First-principles data

Si dangling bond plus S, back-bonded to two Si and one O, near the interface of a HfO2/SiO2 stack on Si(001), 0.5 Å into the Si from interface 4, the lower (001) face of Si against SiO2 by r²SCAN (remark: one site in one model; the site was built around H, so may be tight; a lower structure may be missing; its depth differs with its charge; not checked against measurements) -> detachment energy of sulfur as a free atom, with the charge state staying at -1 4.91 eV, binding energy Eb with respect to a free S atom (EF at Si mid-gap, Eb > 0 if bound) 4.45 eV, S detachment energy to a free atom (electron chemical potential at the Si conduction band bottom, positive if bound) 4.82 eV
an O vacancy with added S near the interface of SiO2 on the polar faces of 4H-SiC, 0.9 Å into the amorphous SiO2 from interface 1, the Si face, (0001), of 4H-SiC against SiO2 by HSE (remark: one site in one model; not checked against measurements) -> detachment energy of sulfur as a free atom, with the charge state staying at +1 3.39 eV, detachment energy of sulfur as a free atom, with the charge state staying at 0 3.45 eV, energy gained on binding a free S atom with the Fermi level at the top of the 4H-SiC valence band 2.75 eV, S binding energy Eb (free-atom reference, positive if bound, EF at 4H-SiC midgap) 3.45 eV, E_bind(S) (isolated-atom reference, exothermic positive, EF = E_CBM of 4H-SiC) 3.45 eV
near-interfacial V_O defect with one S atom added, a-Al2O3 on a-InGa3Zn2O8, 0.3 Å into the amorphous InGa3Zn2O8 from interface 1 by r²SCAN (remark: one site in one model; includes a wider rearrangement of the stack; a lower structure may be missing; its depth differs with its charge; not checked against measurements) -> detachment energy of sulfur as a free atom, with the charge state staying at +2 1.75 eV
V_N–S pair near the SiO2/GaN heterointerface on the polar faces, 1.3 Å into the GaN from interface 1, the Ga face, (0001), of GaN against SiO2 by HISS (remark: one site in one model; the defect moves or rebonds away from this site; includes a wider rearrangement of the stack; not checked against measurements) -> detachment energy of sulfur as a free atom, with the charge state staying at 0 5.02 eV, detachment energy of sulfur as a free atom, with the charge state staying at -1 4.80 eV, BE w.r.t. free S atom (positive = bound, EF at GaN CB edge) 4.80 eV
SiO2 on Si0.75Ge0.25(001) strained to Si, Si dangling bond (backed by two Si and one Ge, a model of the Pb1 centre) with added S near the interface, 1.0 Å into the Si0.75Ge0.25 from interface 1 by r²SCAN (remark: one site in one model; the site was built around H, so may be tight; a lower structure may be missing; the passivant also bonds to other atoms; its depth differs with its charge; not checked against measurements) -> detachment energy of sulfur as a free atom, with the charge state staying at -1 4.27 eV, BE w.r.t. free S atom (positive = bound, EF at Si0.75Ge0.25 CB edge) 4.27 eV
near-interfacial V_O defect with one S atom added, a-SiO2 on a-InGaZnO4, 0.3 Å into the amorphous SiO2 from interface 1 by HISS (remark: one site in one model; a nearby site is lower; a lower state of another sort isn't counted; includes a wider rearrangement of the stack; its depth differs with its charge; not checked against measurements) -> detachment energy of sulfur as a free atom, with the charge state staying at +2 1.98 eV, S binding energy with EF at midgap of a-InGaZnO4 (free-atom reference, positive = bound) 1.98 eV
near-interfacial V_O defect with one S atom added, a-HfO2 on a-InGaZn4O7, 0.2 Å into the amorphous HfO2 from interface 1 by HSE (remark: one site in one model; the defect moves or rebonds away from this site; a lower structure may be missing; the passivant doesn't stay bonded at the defect; includes a wider rearrangement of the stack; an unsure charge correction; its depth differs with its charge; not checked against measurements) -> E_bind of S (isolated-atom reference, positive = stable against loss of the atom), EF at the amorphous InGaZn4O7 VBM 10.15 eV, S binding energy with EF at midgap of a-InGaZn4O7 (free-atom reference, positive = bound) 5.21 eV
near-interface O vacancy with incorporated S in the Si4O5N2/Si(001) stack, 0.3 Å into the amorphous Si4O5N2 from interface 1 by HSE (remark: one site in one model; not checked against measurements) -> detachment energy of sulfur as a free atom, with the charge state staying at 0 3.83 eV, BE relative to gas-phase atomic S (EF − EV = 0 in Si, positive = favorable binding) 3.83 eV, binding energy Eb with respect to a free S atom (EF at Si mid-gap, Eb > 0 if bound) 3.83 eV, S detachment energy to a free atom (electron chemical potential at the Si conduction band bottom, positive if bound) 3.83 eV